Computed values

compound & case & functional & remark & result \\
\hline
fcc Rh(001)/Rh(001) interface with 6.9 × 10¹⁴ C atoms/cm² between the two sides & bottom layer named first, in-plane close-packed directions parallel & r2SCAN & this method missed its lab check; an idealized interface; it has moments that may be an artifact & W$_{sep}$ at the weakest cut 3.75 J m-2 \\
Σ51 (1 1 10)[1-10] symmetric tilt grain boundary in bcc Mo & - & PBEsol & not checked against measurements & separation energy 5.41 J m-2 \\
W/H/W sandwich with bcc (110) leads and an H coverage of 7 atoms/nm² & bottom layer named first, in-plane close-packed directions parallel & r2SCAN & this method missed its lab check; an idealized interface & W$_{sep}$ at the weakest cut 5.79 J m-2 \\
Σ7 (321)[-111] symmetric tilt grain boundary in rock-salt TiN & - & RPBE & not checked against measurements & separation energy 2.06 J m-2 \\
[1-210](10-12) STGB of hcp Hf & - & r2SCAN & not checked against measurements & separation energy 3.71 J m-2 \\
the (31-41) twin boundary in WC-type TaN & - & RPBE & not checked against measurements & separation energy 2.71 J m-2 \\
Sigma 3 (110)/(114)[1-10] asymmetrical tilt GB in MgO with the NaCl structure & - & PBEsol & not checked against measurements & separation energy 2.00 J m-2 \\
Σ21 (4-21)[11-2] symmetric tilt grain boundary in diamond-cubic Si & - & r2SCAN & not checked against measurements & separation energy 2.48 J m-2 \\
C54 TiSi$_{2}$(001) homojunction with 3.4 C at./nm² at the interface & order: bottom to top, close-packed rows: parallel, axis convention: a < b < c & PBEsol & the same calculation in r2SCAN missed its lab check; an idealized interface & W$_{sep}$ at the weakest cut 3.23 J m-2 \\
Σ19 (532)[-111] STGB in fcc Al & - & RPBE & not checked against measurements & separation energy 1.28 J m-2 \\
Σ3 (7 7 -11)/(-5 -5 13)[1-10] ATGB in fcc Cu & - & r2SCAN & not checked against measurements; a lower structure may exist & separation energy 2.93 J m-2 \\
fcc Ir(111)/Ir(111) interface with 6.9 × 10¹⁴ N atoms/cm² between the two sides & stack order bottom → top, close-packed atomic rows parallel, both electrodes aligned & r2SCAN & this method missed its lab check; an idealized interface & W$_{sep}$ at the weakest cut 2.73 J m-2 \\